{"compound": "Bi8Zn3La4", "space_group": "No. 121", "method": "r²SCAN+rVV10", "formation energy from the elements [eV per atom]": -0.71}
{"compound": "BeZn3O4", "space_group": "No. 121", "method": "DFT (r2SCAN)", "high-frequency dielectric constant ε_∞ (r2SCAN)": 3.89}
{"compound": "Al2Ag2SeS3", "space_group": "No. 5", "method": "r²SCANh", "computed bandgap energy [eV]": 2.97}
{"compound": "AlGa4Co (2 1 1) surface", "space_group": "No. 140", "system": "non-spin-polarized", "method": "DFT (r2SCAN)", "surface formation energy [J/m^2]": 1.06}
{"compound": "MoK2F5", "space_group": "No. 15", "method": "r²SCAN+rVV10", "formation energy from the elements [eV per atom]": -2.88}
{"compound": "G-La2Si2O7", "space_group": "P21/c", "system": "neutral O vacancy, O-rich", "method": "DFT (r2SCAN)", "E_form [eV]": 5.40}
{"compound": "ZnNiSc (0 2 1) surface", "space_group": "No. 63", "system": "non-spin-polarized", "method": "DFT (r2SCAN)", "surface formation energy [J/m^2]": 1.63}
{"compound": "InZn2CuSe4", "space_group": "No. 121", "method": "DFT (r2SCAN)", "remark": "no self-trapped carrier was found", "self-trapped hole (STH) binding energy [eV]": 0.00}
{"compound": "BiGeTe3", "space_group": "No. 162", "system": "neutral bismuth-site vacancy", "method": "r²SCAN+rVV10", "change in net spin moment caused by a single vacancy [Bohr magnetons]": 0.87}
{"compound": "Ni5(TeO3)4Br2", "space_group": "C2/c", "method": "r²SCAN+U+rVV10", "formation energy from the elements [eV per atom]": -1.14}
{"compound": "BiGdTe3", "space_group": "No. 160", "method": "PBEsol, on the structure from r²SCAN+rVV10, of the electrons alone, at long wavelengths", "refractive index n": 3.978, "n_max − n_min": 0.602}
{"compound": "Mo12TaSc7O48", "space_group": "No. 1", "method": "DFT (r2SCAN)", "remark": "the magnetic order is undecided", "maximum on-site magnetic moment [Bohr magnetons]": 0.23, "μ_0M [T]": 0.02}